Calculated properties

Bi4GeTe7 (space group P-3m1); optB86b-vdW; volume: 33.3 Å^3/atom
rhenium tetraboride (space group P6_3/mmc); revTPSS; volume: 7.9 Å^3/atom